Calculated properties

Calculations on a neutral vacant Rh site in Li2RhO2F (P-3m1) (54-atom cell) with r2SCAN yield an average outward displacement of the defect's nearest neighbors of 0.148 Å and a max. displacement of host atoms of 0.169 Å. Calculations on a neutral Ti vacancy in ZnTiF6 (P-31c) (48-atom cell) with PBEsol yield an average outward displacement of the defect's nearest neighbors of -0.116 Å and a max. displacement of host atoms of 1.152 Å. With r2SCAN, we obtain for a neutral vacant P site (site 1 of 5) in Ga4BP5 (R3m) (40-atom cell) an average outward displacement of the defect's nearest neighbors of 0.725 Å and a max. displacement of host atoms of 0.994 Å. With r2SCAN, we obtain for a neutral Al-on-Nb antisite defect (next to 1 Al, 8 Co and 5 Nb) in NbRuCoAl (P4mm) (48-atom cell) (remark: not the ground state) an average outward displacement of the defect's nearest neighbors of -0.022 Å and a max. displacement of host atoms of 0.049 Å. Calculations on a neutral vacant Ti site (site 2 of 3) in Ti7MoC4 (R3m) (24-atom cell) with r2SCAN yield an average outward displacement of the defect's nearest neighbors of 0.049 Å and a max. displacement of host atoms of 0.090 Å. Calculations on a neutral vacant Ge site in Mn2Ni3Ge (R-3m) (24-atom cell) with r2SCAN yield an average outward displacement of the defect's nearest neighbors of -0.090 Å and a max. displacement of host atoms of 0.092 Å. With r2SCAN, we obtain for a neutral vacant As site (site 1 of 2) in ordered GaP0.375As0.375Sb0.25 (Amm2) (32-atom cell) an average outward displacement of the defect's nearest neighbors of -0.216 Å and a max. displacement of host atoms of 1.056 Å. With r2SCAN, we obtain for a neutral Al-on-Ag antisite defect in IrAgCu2Al4 (P3m1) (32-atom cell) an average outward displacement of the defect's nearest neighbors of -0.013 Å and a max. displacement of host atoms of 0.116 Å. With r2SCAN, we obtain for a neutral Pt vacancy (site 1 of 3) in SrPt3 (R-3m) (36-atom cell) an average outward displacement of the defect's nearest neighbors of 0.067 Å and a max. displacement of host atoms of 0.096 Å. Calculations on a neutral vacant F site (site 3 of 3) in InCrGaF6 (C2) (27-atom cell) with HSE06 yield an average outward displacement of the defect's nearest neighbors of -0.315 Å and a max. displacement of host atoms of 0.894 Å. With r2SCAN+rVV10, we obtain for a neutral S-on-Se antisite defect in ordered WS0.5Se0.5Te (P3m1) (24-atom cell) an average outward displacement of the defect's nearest neighbors of -0.030 Å and a max. displacement of host atoms of 0.032 Å. With r2SCAN, we obtain for a neutral Hf-on-Ti antisite defect (site 2 of 2) in ordered Hf0.25Ti0.75O2 (C222) (36-atom cell) an average outward displacement of the defect's nearest neighbors of 0.078 Å and a max. displacement of host atoms of 0.091 Å. Calculations on a neutral W-on-Mn antisite defect in VWMoMn (F-43m) (32-atom cell) with r2SCAN (remark: doubtful) yield an average outward displacement of the defect's nearest neighbors of 0.020 Å and a max. displacement of host atoms of 0.026 Å. Calculations on a neutral vacant N site (next to 6 Ta) in Ta3Nb2C2N3 (P3m1) (40-atom cell) with r2SCAN yield an average outward displacement of the defect's nearest neighbors of 0.028 Å and a max. displacement of host atoms of 0.029 Å. Calculations on a neutral vacant Si site (site 1 of 2) in ordered Ba0.5Sr0.5MgSi (P4mm) (24-atom cell) with r2SCAN yield an average outward displacement of the defect's nearest neighbors of 0.018 Å and a max. displacement of host atoms of 0.143 Å. Calculations on a neutral vacant K site (7-fold site) in K2CuBr3 (Pnma) (48-atom cell) with r2SCAN yield an average outward displacement of the defect's nearest neighbors of 0.040 Å and a max. displacement of host atoms of 0.074 Å. Calculations on a neutral Sb-on-P antisite defect (next to 6 Ti) in ordered Zr0.25Ti0.75Sb0.5P0.5 (P3m1) (32-atom cell) with r2SCAN yield an average outward displacement of the defect's nearest neighbors of 0.198 Å and a max. displacement of host atoms of 0.204 Å. With r2SCAN, we obtain for a neutral vacant La site (8-fold site) in La3Au8Al3 (P-1) (28-atom cell) an average outward displacement of the defect's nearest neighbors of -0.101 Å and a max. displacement of host atoms of 0.396 Å. With r2SCAN+rVV10, we obtain for a neutral Te-on-Se antisite defect (site 1 of 2) in W2MoSe2Te4 (P3m1) (36-atom cell) an average outward displacement of the defect's nearest neighbors of 0.057 Å and a max. displacement of host atoms of 0.062 Å. With r2SCAN, we obtain for a neutral vacant Sc site (10-fold site) in Sc2CoSi2 (C2/m) (30-atom cell) an average outward displacement of the defect's nearest neighbors of -0.017 Å and a max. displacement of host atoms of 0.093 Å. With r2SCAN, we obtain for a neutral Sr-on-Ba antisite in Ba6Sr2Pd (Fm-3m) (36-atom cell) an average outward displacement of the defect's nearest neighbors of -0.018 Å and a max. displacement of host atoms of 0.042 Å. Calculations on a neutral Ni vacancy (next to 12 Ni) in FeNi7 (I4/mmm) (32-atom cell) with PBEsol yield an average outward displacement of the defect's nearest neighbors of -0.021 Å and a max. displacement of host atoms of 0.028 Å. With r2SCAN, we obtain for a neutral Ti vacancy (site 2 of 3) in Ti3MoNi4Si4 (Pm) (24-atom cell) an average outward displacement of the defect's nearest neighbors of -0.026 Å and a max. displacement of host atoms of 0.113 Å. With r2SCAN, we obtain for a neutral vacant Hf site (site 2 of 2) in Hf2TiNbN4 (I-4m2) (32-atom cell) an average outward displacement of the defect's nearest neighbors of 0.030 Å and a max. displacement of host atoms of 0.149 Å. With r2SCAN, we obtain for a neutral vacant Mg site (14-fold site) in Mg3Ag7Ga2 (I4/mmm) (24-atom cell) an average outward displacement of the defect's nearest neighbors of -0.079 Å and a max. displacement of host atoms of 0.147 Å. With r2SCAN, we obtain for a neutral vacant Al site (site 2 of 2) in Al2B4N5As (Cm) (24-atom cell) an average outward displacement of the defect's nearest neighbors of 0.150 Å and a max. displacement of host atoms of 0.212 Å. With r2SCAN, we obtain for a neutral Ag-on-Hf antisite defect in HfCo4Ag (F-43m) (24-atom cell) an average outward displacement of the defect's nearest neighbors of -0.005 Å and a max. displacement of host atoms of 0.021 Å. With r2SCAN, we obtain for a neutral Sb vacancy (site 6 of 6) in In6AlPSb6 (P1) (28-atom cell) an average outward displacement of the defect's nearest neighbors of -0.464 Å and a max. displacement of host atoms of 0.669 Å. Calculations on a neutral Y vacancy in Y3Pd2In3 (P31m) (24-atom cell) with r2SCAN yield an average outward displacement of the defect's nearest neighbors of -0.116 Å and a max. displacement of host atoms of 0.368 Å. With r2SCAN, we obtain for a neutral Cu vacancy (site 1 of 2) in SrCu3O4 (P4/mmm) (32-atom cell) an average outward displacement of the defect's nearest neighbors of 0.207 Å and a max. displacement of host atoms of 0.207 Å. With r2SCAN, we obtain for a neutral vacant B site (next to 1 N) in GaB2NAs2 (P3m1) (54-atom cell) an average outward displacement of the defect's nearest neighbors of 0.242 Å and a max. displacement of host atoms of 0.242 Å. With r2SCAN, we obtain for a neutral vacant La site (13-fold site) in La3Rh2C2N3 (I4/mmm) (50-atom cell) an average outward displacement of the defect's nearest neighbors of 0.045 Å and a max. displacement of host atoms of 0.308 Å.